crystal & symmetry & system & theory & remark & enthalpy of formation [eV/atom] \\
\hline
Sc4IrCu2Zn & R-3m & - & DFT-LDA & doubtful: it includes the strain energy of another functional's geometry & -0.49 \\
Mg$_{2}$SrP$_{2}$O$_{8}$ & R$\bar{3}$ & - & MACE-MPA-0 (machine-learned potential) & - & -2.86 \\
In$_{4}$CuSb$_{4}$S & R3m & - & PET-OMat-S (machine-learned potential) & - & -0.03 \\
NiCaO$_{2}$ & P4/mmm & - & DFT-LDA & - & -2.32 \\
RuNb & P4/nmm & - & DFT (PBEsol) & - & -0.07 \\
Mg$_{4}$SSe$_{2}$Te & C222 & - & DFT (r2SCAN) & - & -1.39 \\
Ga$_{4}$Ru$_{2}$TaTi & P4mm & - & hybrid DFT (HSE06) & doubtful: it includes the strain energy of another functional's geometry & -0.36 \\
AlIn$_{3}$P$_{3}$As & Pm & - & DFT (PBEsol) & - & -0.26 \\
Ga$_{2}$In$_{3}$AsSb$_{4}$ & Imm2 & - & DFT (PBEsol) & - & -0.09 \\
Co$_{7}$Li$_{4}$O$_{16}$ & P2$_{1}$ & - & DFT (PBEsol) & - & -1.24 \\
CuNb$_{5}$ & P4/mmm & - & RPA@r2SCAN & - & 0.04 \\
WSnSSe$_{3}$ & Pm & - & optB88-vdW & doubtful: it includes the strain energy of another functional's geometry & -0.36 \\
Zn$_{7}$CaO$_{12}$ & Im$\bar{3}$ & - & DFT (PBEsol) & - & -1.03 \\
TiZr$_{3}$O$_{8}$ & Cmmm & - & DFT (PBEsol) & - & -3.35 \\
Gd3Al2Ge2 & Cmcm & - & PBE+U & - & -0.55 \\
orthorhombic ordered PbS$_{0.25}$Se$_{0.25}$Te$_{0.5}$ & Imma, no. 74 & Imma-type order, 62% pairs of dissimilar atoms & hybrid DFT (HSE06) & - & -0.48 \\